1. orthorhombic CoNi3Si4 (space group Pmc21), biaxially strained by +2.4% in the (001) plane, cell otherwise fixed: GFN1-xTB (tight binding) (remark: doubtful: it relaxed to a cell whose proportions differ from the given one's by over 8%) strain energy 10.72 meV atom⁻¹, mean in-plane normal stress in the tension-positive convention 4.565 GPa
2. hexagonal NaLiS2 (space group P63/mmc), +2.25% (0001) biaxial strain: HSE06 (remark: doubtful: it includes the strain energy of another functional's geometry) strain energy 5.782 meV atom⁻¹
3. rhombohedral Tl3AsSe3 (space group R3m), [1-100]–[11-20] shear strain: +2.25%: PET-OMat-S (machine-learned potential) strain energy 0.201 meV atom⁻¹, τ 0.092 GPa
4. orthorhombic Ti2NbVS8 (space group Pmmm), [010]–[100] shear strain: +1.5%: AM05 (remark: doubtful) strain energy 0.708 meV atom⁻¹, τ 0.790 GPa
5. Au (space group Fm-3m), +3% biaxial strain in the (001) plane: PBE (remark: doubtful) strain energy 2.090 meV atom⁻¹
6. clinoenstatite (MgSiO3), +1.6% (010) biaxial strain: PBEsol strain energy 3.756 meV atom⁻¹, mean in-plane normal stress in the tension-positive convention 3.496 GPa
7. GeSi2 (space group P3m1), -1.6% biaxial strain in the (11-20) plane: PET-OMAD-S (machine-learned potential) strain energy 5.577 meV atom⁻¹, mean in-plane normal stress in the tension-positive convention -2.681 GPa
8. tetragonal CeCu2Ge2 (space group I4/mmm), +0.75% (001) biaxial strain: PET-OMat-S (machine-learned potential) strain energy 0.797 meV atom⁻¹, mean in-plane normal stress in the tension-positive convention 0.918 GPa
9. orthorhombic GeSiO4 (space group Cmmm), [001]–[100] shear strain: +1.12%: r2SCAN strain energy 0.772 meV atom⁻¹, τ 2.593 GPa
10. β-Ga2O3, +3% (001) biaxial strain: MACE-MPA-0+D3(BJ) (machine-learned potential) strain energy 18.85 meV atom⁻¹, mean in-plane normal stress in the tension-positive convention 9.079 GPa
11. Ni (space group Fm-3m), +0.75% biaxial strain in the (111) plane: MEAM (force field) strain energy 1.502 meV atom⁻¹, mean in-plane normal stress in the tension-positive convention 2.885 GPa
12. tetragonal TiRu2Al (space group P4/mmm), +2% uniaxial strain parallel to [001]: SevenNet-0 (machine-learned potential) strain energy 2.325 meV atom⁻¹, uniaxial stress σ (positive in tension) 2.673 GPa
13. orthorhombic Si2GeO6 (space group C222), biaxially strained by -2.4% in the (001) plane, cell otherwise fixed: SevenNet-0 (machine-learned potential) strain energy 13.20 meV atom⁻¹, mean in-plane normal stress in the tension-positive convention -6.075 GPa
14. Cs4HgCdTe2 (space group R-3m), +2% biaxial strain in the (0001) plane: PBE strain energy 2.438 meV atom⁻¹, mean in-plane normal stress in the tension-positive convention 0.438 GPa
15. trigonal Si3Ge2Sn (space group P3m1), +1% uniaxial strain parallel to [0001]: GFN1-xTB (tight binding) strain energy 0.904 meV atom⁻¹, uniaxial stress σ (positive in tension) 1.180 GPa
16. tetragonal NbO2 (space group I41/a), -0.75% (001) biaxial strain: PBEsol strain energy 1.544 meV atom⁻¹, mean in-plane normal stress in the tension-positive convention -2.562 GPa